Computed values

Crystal, Case, Theory, Minimum H(molecule)–S(inhibitor) distance [Å], Precursor Ru height above the top non-hydrogen atom of the undisturbed layer [Å], net Bader charge on the adsorbed molecule [e]
bare Ru(0001) surface, "bis(ethylcyclopentadienyl)ruthenium adsorbed on a full inhibitor layer of methanethiol (bound by MeSH → CH3S* + ½ H2; 6.3 per nm²), less one molecule per cell,, surface cell area 1.57 nm²", r2SCAN+rVV10, 2.72, 2.6, -0.01